- polar orthorhombic (Pca21) ZrO2 with Gd on 3.12% of the cation sites and Nb on 3.12% of the cation sites, stress-free, one quasi-random Zr30GdNbO64 cell, uniform polarization reversal with oxygen crossing the cation planes, through Pbcm: DFT-LDA (remark: the same calculation in r2SCAN+rVV10 missed its lab check; real films switch at far lower fields) forward-switching intrinsic E_c, from the steepest gradient of the energy–polarization path 14.4 MV/cm, backward intrinsic coercive field (maximum-slope estimate from the switching path) 14.8 MV/cm